DFT results

beta-Si₃N₄, Mn(Si) center, ground-state configuration in each charge state; HSE06 (remark: not checked against measurements); relaxation volume (charge -2, Fermi level at the valence band top) 11.8 Å³; relaxation volume (charge -2, Fermi level at the conduction band bottom) 7.4 Å³
monoclinic HfO2 [P21/c], S on O's site, on the O site with 3 Hf neighbours at a mean 2.08 Å, net spin 0 μB at charge +8 and 1 μB at charge +7; HSE06 (remark: it has rearranged away from the named sites; the same atoms are lower as another defect; one charge is never the lowest (negative U); an unsure charge correction); mass-weighted displacement ΔQ between the charge states (+8/+7) 5.89 amu^½ Å; largest displacement of an atom between the charge states (+8/+7) 0.69 Å
In-Ga-Zn oxide (amorphous, 1:2:1 metal atomic ratio), O atom (neighbours Ga at 1.93 Å (which has 4 O), Ga at 2.02 Å (4 O), Zn at 2.07 Å (5 O), In at 2.30 Å (5 O); 2.9 Å from the defect) at an O vacancy (charge +2; the missing O was bonded to 2 Ga and 1 Zn; nearest metals Zn at 2.2 Å, Ga at 2.3 Å, Ga at 2.6 Å, Zn at 3.3 Å and Zn at 3.5 Å); r2SCAN with half a core hole (remark: such values missed their lab check; a learned potential made the glass); shift of the onset of the O K-edge absorption (relative to the same atom without the defect) -0.25 eV; shift of the centroid of the O K-edge absorption (relative to the same atom without the defect) -0.04 eV
Ru(0001) (clean) vs. a-HfO₂ (6.7 OH nm⁻²), initial uptake of (2,4-dimethylpentadienyl)(ethylcyclopentadienyl)ruthenium with no inhibitor, partial pressure of the precursor: 10 Pa; transition-state theory on r2SCAN+rVV10 (no better than guessing on published processes) (remark: this method missed its lab check on sticking probabilities; first steps on ideal surfaces, not a film's selectivity; one patch of a glass that a learned potential made; the limits are for a further step that takes 1 s or no time; this approach missed its lab check on selectivity; uptake on Ru(0001) may be too high); lower limit of log10 of the uptake rate on Ru(0001) over that on HfO2 (150 °C) 0.0; upper limit of log10 of the uptake rate on Ru(0001) over that on HfO2 (150 °C) 6.3
Pt-for-S substitution in a freestanding 2H-phase MoS₂ monolayer; r2SCAN+rVV10 (remark: not checked against measurements); formation energy when neutral (from fcc Pt and α-S) 3.28 eV
gaseous HfBr4, 10 Pa in 100 Pa of N2; ωB97M(2)//PBE0-D3(BJ) (remark: not checked against measurements); log10 of the equilibrium fraction of formula units that are monomers (100 °C) 0.0; log10 of the equilibrium fraction of formula units that are monomers (200 °C) 0.0; log10 of the equilibrium fraction of formula units that are monomers (300 °C) 0.0; log10 of the equilibrium fraction of formula units that are monomers (400 °C) 0.0
the gas-phase dissociative ionization e⁻ + MgCp → Mg + Cp⁺ + 2 e⁻; ωB97M-V//ωB97X-D3(BJ) (remark: not checked against measurements; unsure, as CCSD(T) disagrees); thermochemical threshold energy at 0 K 10.03 eV
gas-phase dissociation Ir(hfac)(C2H4)2⁺ → Ir(C2H4)2 + hfac⁺ (rearranged), hfac: hexafluoroacetylacetonato; ωB97M-V//ωB97X-D3(BJ) (remark: not checked against measurements); dissociation energy at 0 K 6.34 eV